DFT results

r2SCAN on HSE06 geometries gives the O_C–H_i complex in 4H-CSi (4H polytype, charge 0, spin 1/2, on the quasi-cubic site of C, about C1 symmetry, nucleus: Si with 4 C at 1.88 to 1.89 Å, 2.96 Å from the atom with the most spin) (remark: this charge is never the stable one; rough, as it's sensitive to the k-mesh; the isotropic part lacks core polarization) a ²⁹Si isotropic hf coupling (Axx + Ayy + Azz)/3 of -20.2 MHz and an anisotropic ²⁹Si hyperfine constant b (A∥ = a + 2b) of -2.25 MHz.

DD-PBE0 on HSE06 geometries gives interstitial Tc in diamond cubic Si in Fd-3m (charge -1, spin 1, about Td symmetry, nucleus: Si with 4 Si at 2.31 to 2.38 Å and 1 Tc at 2.46 Å, 2.46 Å from the atom with the most spin, mean of 4 alike) (remark: sensitive to the k-mesh; the isotropic part lacks core polarization) a ²⁹Si isotropic hf coupling (Axx + Ayy + Azz)/3 of -4.32 MHz and an anisotropic ²⁹Si hyperfine constant b (A∥ = a + 2b) of 4.17 MHz.

HSE gives the B_Si–Ge_Si complex in α-quartz O2Si (charge 0, spin 1/2, about C1 symmetry, nucleus: Si with 4 O at 1.61 to 1.62 Å, 3.65 Å from the atom with the most spin) (remark: the isotropic part lacks core polarization) a ²⁹Si isotropic hf coupling (Axx + Ayy + Azz)/3 of 0.97 MHz and an anisotropic ²⁹Si hyperfine constant b (A∥ = a + 2b) of -0.31 MHz.

HSE predicts that Zn on Si's site in beta-Si3N4 in P63/m (charge -1, spin 1/2, about Cs symmetry, nucleus: Si with 4 N at 1.73 to 1.74 Å, 3.33 Å from the atom with the most spin, mean of 2 alike) (remark: the isotropic part lacks core polarization) has a ²⁹Si isotropic hf coupling (Axx + Ayy + Azz)/3 of 2.97 MHz and an anisotropic ²⁹Si hyperfine constant b (A∥ = a + 2b) of -0.48 MHz.

r2SCAN on HSE06 geometries gives the B_Ge–V_Si complex in zinc-blende GeSi in No. 216 (an ordered alloy, charge 0, spin 1/2, about Cs symmetry, nucleus: Si with 4 Ge at 2.40 to 2.41 Å, 2.4 Å from the atom with the most spin, mean of 2 alike) (remark: the isotropic part lacks core polarization) a ²⁹Si isotropic hf coupling (Axx + Ayy + Azz)/3 of -11.7 MHz and an anisotropic ²⁹Si hyperfine constant b (A∥ = a + 2b) of -4.09 MHz.

HSE predicts that N on O's site in Si2N2O in Cmc21 (charge +1, spin 1, about Cs symmetry, nucleus: Si with 1 O at 1.62 Å and 3 N at 1.71 to 1.74 Å, 4.17 Å from the atom with the most spin, mean of 2 alike) (remark: HSE06, which gave the structure, may spread the hole too far; the isotropic part lacks core polarization) has a ²⁹Si isotropic hf coupling (Axx + Ayy + Azz)/3 of -2.22 MHz and an anisotropic ²⁹Si hyperfine constant b (A∥ = a + 2b) of -0.37 MHz.